Calculated properties

Compound  Space group  Case  Theory  Result
In4AsSe3  I4/mmm  -  r²SCAN+rVV10  least plasma energy over polarisations 6.08 eV; ratio of the second-greatest to the greatest of the three principal plasma energies 1; share of sunlight that a flat surface absorbs 42 %; transmittance of daylight through a film 10 nm thick 56 %; plasmonic quality −ε1/ε2 at 633 nm 0.00; reflectance at 633 nm 17 %
hexagonal Pd2Ge  P-62m  wavelength: 555, thickness: 200  PBEsol  least plasma energy over polarisations 4.38 eV; ratio of the second-greatest to the greatest of the three principal plasma energies 0.81; reflectance at 555 nm 59 %; plasmonic quality −ε1/ε2 at 555 nm 0.16; lightness L* 81.1; redness a* -3
Hf2Pd  I4/mmm  wavelength: 633, thickness: 10  r2SCAN  least plasma energy over polarisations 4.61 eV; ratio of the second-greatest to the greatest of the three principal plasma energies 1; reflectance at 633 nm 62 %; plasmonic quality −ε1/ε2 at 633 nm 0.08; lightness L* 80; redness a* 3
CaY3Se4  Cmmm  -  r²SCAN+rVV10  least plasma energy over polarisations 4.66 eV; ratio of the second-greatest to the greatest of the three principal plasma energies 0.88; share of sunlight that a flat surface absorbs 38 %; transmittance of daylight through a film 10 nm thick 84 %; plasmonic quality −ε1/ε2 at 633 nm 1.69; reflectance at 633 nm 64 %
La4MgTi3O12  P-1  -  r2SCAN  least plasma energy over polarisations 0.64 eV; ratio of the second-greatest to the greatest of the three principal plasma energies 0.74; share of sunlight that a flat surface absorbs 84 %; transmittance of daylight through a film 10 nm thick 87 %; plasmonic quality −ε1/ε2 at 633 nm 0.00; reflectance at 633 nm 15 %
La6Rh3Pd  R3  wavelength: 633, thickness: 10  r2SCAN  least plasma energy over polarisations 1.47 eV; ratio of the second-greatest to the greatest of the three principal plasma energies 0.82; reflectance at 633 nm 54 %; plasmonic quality −ε1/ε2 at 633 nm 0.04; lightness L* 79; redness a* -2
Ta5V  Cmmm  wavelength: 555, thickness: 200  PBEsol  least plasma energy over polarisations 7.06 eV; ratio of the second-greatest to the greatest of the three principal plasma energies 0.86; reflectance at 555 nm 47 %; plasmonic quality −ε1/ε2 at 555 nm 0.00; lightness L* 75; redness a* 1
Zr2SeS2  C2/m  wavelength: 555, thickness: 200  PBEsol  least plasma energy over polarisations 3.16 eV; ratio of the second-greatest to the greatest of the three principal plasma energies 0.96; reflectance at 555 nm 28 %; plasmonic quality −ε1/ε2 at 555 nm 0.00; lightness L* 60.7; redness a* 2
Fe13Ge2  C2/m  wavelength: 633, thickness: 10  r2SCAN  least plasma energy over polarisations 3.80 eV; ratio of the second-greatest to the greatest of the three principal plasma energies 0.94; reflectance at 633 nm 57 %; plasmonic quality −ε1/ε2 at 633 nm 0.22; lightness L* 78; redness a* 1
V3O7  I4/mmm  -  r2SCAN  least plasma energy over polarisations 0.22 eV; ratio of the second-greatest to the greatest of the three principal plasma energies 0.08; share of sunlight that a flat surface absorbs 73 %; transmittance of daylight through a film 10 nm thick 77 %; plasmonic quality −ε1/ε2 at 633 nm 0.00; reflectance at 633 nm 16 %
TaSe2  P-6m2  -  r²SCAN+rVV10  least plasma energy over polarisations 1.16 eV; ratio of the second-greatest to the greatest of the three principal plasma energies 1; share of sunlight that a flat surface absorbs 70 %; transmittance of daylight through a film 10 nm thick 54 %; plasmonic quality −ε1/ε2 at 633 nm 0.00; reflectance at 633 nm 29 %
K2AuGa  R3m  -  r2SCAN  least plasma energy over polarisations 3.26 eV; ratio of the second-greatest to the greatest of the three principal plasma energies 1; share of sunlight that a flat surface absorbs 33 %; transmittance of daylight through a film 10 nm thick 53 %; plasmonic quality −ε1/ε2 at 633 nm 0.34; reflectance at 633 nm 54 %
Ti2NbO6  P42/mnm  -  r2SCAN  least plasma energy over polarisations 2.62 eV; ratio of the second-greatest to the greatest of the three principal plasma energies 0.90; share of sunlight that a flat surface absorbs 75 %; transmittance of daylight through a film 10 nm thick 95 %; plasmonic quality −ε1/ε2 at 633 nm 0.00; reflectance at 633 nm 9 %
Fe7Co  Im-3m  wavelength: 633, thickness: 10  r2SCAN  least plasma energy over polarisations 6.21 eV; ratio of the second-greatest to the greatest of the three principal plasma energies 1; reflectance at 633 nm 53 %; plasmonic quality −ε1/ε2 at 633 nm 0.04; lightness L* 77; redness a* 1
YBi12O20  I23  -  r2SCAN  least plasma energy over polarisations 1.17 eV; ratio of the second-greatest to the greatest of the three principal plasma energies 1; share of sunlight that a flat surface absorbs 83 %; transmittance of daylight through a film 10 nm thick 89 %; plasmonic quality −ε1/ε2 at 633 nm 0.00; reflectance at 633 nm 17 %
La2BiO2  I4/mmm  wavelength: 555, thickness: 200  PBEsol  least plasma energy over polarisations 0.18 eV; ratio of the second-greatest to the greatest of the three principal plasma energies 1; width of the clear window above the lowest plasmon 0.32 eV; reflectance at 555 nm 18 %; plasmonic quality −ε1/ε2 at 555 nm 0.00; lightness L* 49.4
rock-salt InTe  -  -  r²SCAN+rVV10  least plasma energy over polarisations 6.73 eV; ratio of the second-greatest to the greatest of the three principal plasma energies 1; share of sunlight that a flat surface absorbs 38 %; transmittance of daylight through a film 10 nm thick 29 %; plasmonic quality −ε1/ε2 at 633 nm 0.00; reflectance at 633 nm 29 %
Sr3CrSe5  P63/mcm  -  r2SCAN  least plasma energy over polarisations 0.06 eV; ratio of the second-greatest to the greatest of the three principal plasma energies 0.01; share of sunlight that a flat surface absorbs 69 %; transmittance of daylight through a film 10 nm thick 70 %; plasmonic quality −ε1/ε2 at 633 nm 0.00; reflectance at 633 nm 25 %
Sc3RhSi3  Pnma  wavelength: 555, thickness: 200  PBEsol  least plasma energy over polarisations 1.62 eV; ratio of the second-greatest to the greatest of the three principal plasma energies 0.95; reflectance at 555 nm 48 %; plasmonic quality −ε1/ε2 at 555 nm 0.00; lightness L* 74.7; redness a* 1
orthorhombic Ti3Sn  -  wavelength: 633, thickness: 10  PBEsol  least plasma energy over polarisations 2.02 eV; ratio of the second-greatest to the greatest of the three principal plasma energies 0.73; reflectance at 633 nm 53 %; plasmonic quality −ε1/ε2 at 633 nm 0.00; lightness L* 78; redness a* -1
Ca2AlTiO5  Ima2  -  r2SCAN  least plasma energy over polarisations 0.28 eV; ratio of the second-greatest to the greatest of the three principal plasma energies 1; share of sunlight that a flat surface absorbs 79 %; transmittance of daylight through a film 10 nm thick 96 %; plasmonic quality −ε1/ε2 at 633 nm 0.00; reflectance at 633 nm 5 %
CuCo2S4  Fd-3m  wavelength: 248, thickness: 10  r2SCAN  least plasma energy over polarisations 2.53 eV; ratio of the second-greatest to the greatest of the three principal plasma energies 1; width of the clear window above the lowest plasmon 0.00 eV; reflectance at 248 nm 19 %; plasmonic quality −ε1/ε2 at 248 nm 0.00; lightness L* 74
PrSbTe  P4/nmm  wavelength: 633, thickness: 10  r2SCAN  least plasma energy over polarisations 1.19 eV; ratio of the second-greatest to the greatest of the three principal plasma energies 1; reflectance at 633 nm 34 %; plasmonic quality −ε1/ε2 at 633 nm 0.00; lightness L* 61; redness a* 6
Ti3AlN  Pm-3m  wavelength: 633, thickness: 10  PBEsol  least plasma energy over polarisations 2.04 eV; ratio of the second-greatest to the greatest of the three principal plasma energies 1; reflectance at 633 nm 55 %; plasmonic quality −ε1/ε2 at 633 nm 0.00; lightness L* 79; redness a* -2
Sc5GeTe5  C2/m  -  r2SCAN  least plasma energy over polarisations 2.39 eV; ratio of the second-greatest to the greatest of the three principal plasma energies 0.90; share of sunlight that a flat surface absorbs 63 %; transmittance of daylight through a film 10 nm thick 35 %; plasmonic quality −ε1/ε2 at 633 nm 0.00; reflectance at 633 nm 38 %
Bi5S7  C2/m  -  r2SCAN  least plasma energy over polarisations 1.27 eV; ratio of the second-greatest to the greatest of the three principal plasma energies 0.85; share of sunlight that a flat surface absorbs 62 %; transmittance of daylight through a film 10 nm thick 36 %; plasmonic quality −ε1/ε2 at 633 nm 0.00; reflectance at 633 nm 36 %
LiCu2Ge  Fm-3m  -  r2SCAN  least plasma energy over polarisations 7.70 eV; ratio of the second-greatest to the greatest of the three principal plasma energies 1; share of sunlight that a flat surface absorbs 29 %; transmittance of daylight through a film 10 nm thick 76 %; plasmonic quality −ε1/ε2 at 633 nm 3.35; reflectance at 633 nm 80 %
fluorite-type CoSi2  -  wavelength: 555, thickness: 200  PBEsol  least plasma energy over polarisations 6.46 eV; ratio of the second-greatest to the greatest of the three principal plasma energies 1; reflectance at 555 nm 30 %; plasmonic quality −ε1/ε2 at 555 nm 0.00; lightness L* 61.8; redness a* -2
Sn4Se4I  I4/m  -  r²SCAN+rVV10  least plasma energy over polarisations 1.74 eV; ratio of the second-greatest to the greatest of the three principal plasma energies 0.38; share of sunlight that a flat surface absorbs 55 %; transmittance of daylight through a film 10 nm thick 19 %; plasmonic quality −ε1/ε2 at 633 nm 0.00; reflectance at 633 nm 50 %